Calculated properties

tetragonal ScTi2Ga4 (No. 139), neutral Ga-on-Sc antisite (GaSc), 28 atoms per supercell | r2SCAN | electronic density of states near the Fermi level (within about 0.4 eV): 0.682 states/eV per atom
cubic LaYRuPd (No. 216), Ag on the Ru site (AgRu), 1 out of 8 | r2SCAN+rVV10 | electronic density of states near the Fermi level (within about 0.4 eV): 0.492 states/eV per atom
trigonal Hf3Ta2S5Se5 (No. 156) | LDA | electronic density of states near the Fermi level (within about 0.4 eV): 0.339 states/eV per atom
Y2IrSi2 (C2/m), Ni substituting for Si (next to 1 Ir, 1 Si and 7 Y), 1 in 12 | r2SCAN+rVV10 (remark: doubtful: the average over energy may be far from the value at the Fermi level itself, and can even change the other way) | electronic density of states near the Fermi level (within about 0.4 eV): 0.541 states/eV per atom
α-Ti (P63/mmc), Ir substituting for Ti, 1 in 36 | optPBE-vdW | electronic density of states near the Fermi level (within about 0.4 eV): 1.383 states/eV per atom
La4SbAs2Te (P2/m) | r2SCAN | electronic density of states near the Fermi level (within about 0.4 eV): 0.310 states/eV per atom
monoclinic MgPt2Si2 (No. 12), neutral Pt-site vacancy (VPt), 30 atoms per supercell | HSE03 | electronic density of states near the Fermi level (within about 0.4 eV): 0.251 states/eV per atom
tetragonal HfFe4Ge2 (No. 136), neutral Fe-site vacancy (VFe), 28 atoms per supercell | r2SCAN+rVV10 | electronic density of states near the Fermi level (within about 0.4 eV): 0.592 states/eV per atom | spin polarisation in the vicinity of the Fermi level: -27.07 % | net spin magnetisation per cell: 36.88 Bohr magnetons | maximum site-projected spin moment: 2.852 Bohr magnetons
A15 V3Pt (No. 223), Sb on the Pt site (Sb_Pt), 1 out of 8 | r2SCAN+SOC | electronic density of states near the Fermi level (within about 0.4 eV): 1.034 states/eV per atom
orthorhombic ZrTaNi4Si4 (No. 65) | r2SCAN | electronic density of states near the Fermi level (within about 0.4 eV): 0.546 states/eV per atom | E_mix (ref. TaNi2Si2 and ZrNi2Si2, both I4/mmm): 8.215 meV per atom
tetragonal Zr2CoPt3Si4 (No. 115), neutral Si-site vacancy (VSi) (site 2 of 3), 40 atoms per supercell | PBEsol | electronic density of states near the Fermi level (within about 0.4 eV): 0.429 states/eV per atom | maximum site-projected spin moment: 0.000 Bohr magnetons
TiTaNb2Co8 (P3m1), Pt substituting for Co (site 4 of 4), 1 in 24 | PBEsol | electronic density of states near the Fermi level (within about 0.4 eV): 1.411 states/eV per atom | spin polarisation in the vicinity of the Fermi level: -6.87 % | net spin magnetisation per cell: 8.767 Bohr magnetons | maximum site-projected spin moment: 0.608 Bohr magnetons
monoclinic Ba4PtPdBr2 (No. 10), neutral Pd-on-Br antisite (PdBr) (site 2 of 2), 32 atoms per supercell | r2SCAN+SOC | electronic density of states near the Fermi level (within about 0.4 eV): 0.500 states/eV per atom
ScHfPd6 (P63/mmc) | PBEsol | electronic density of states near the Fermi level (within about 0.4 eV): 0.530 states/eV per atom
CaCu2O3 (Pmmn), La substituting for Ca, 1 in 8 | HISS | electronic density of states near the Fermi level (within about 0.4 eV): 0.213 states/eV per atom
Zr5RuSb3 (P63/mcm), Si substituting for Sb, 1 in 12 | BEEF-vdW | electronic density of states near the Fermi level (within about 0.4 eV): 0.707 states/eV per atom